Simulation summary

Task: estimate the r2SCAN meta-GGA result for monoclinic Sr2AuIn3 (Cm, #8).
Answer: λ_e-ph 0.405 and conduction-electron mean free path at 300 K 6.130 nm

Task: estimate the r2SCAN meta-GGA result for Au (Fm-3m) (+3% uniaxial strain along [110], other dimensions held).
Answer: λ_e-ph 0.260 and conduction-electron mean free path at 300 K 24.59 nm
Experimentally, unstrained Au (Fm-3m) has an electron–phonon coupling constant of 0.13 (femtosecond pump-probe reflectivity).